Calculated properties

Ag1 Mg2 Np1 O6 [R3, rhombohedral] by DFT (r2SCAN) -> average QTAIM atomic volume of Ag 16.7 Å^3, average QTAIM atomic volume of Mg 4.8 Å^3, average QTAIM atomic volume of Np 13.6 Å^3, average QTAIM atomic volume of O 13.9 Å^3
KTlAgCl6 [C2] by r²SCAN+rVV10 -> average QTAIM atomic volume of K 21.6 Å^3, average QTAIM atomic volume of Tl 17.9 Å^3, average QTAIM atomic volume of Ag 16.9 Å^3, average QTAIM atomic volume of Cl 32.7 Å^3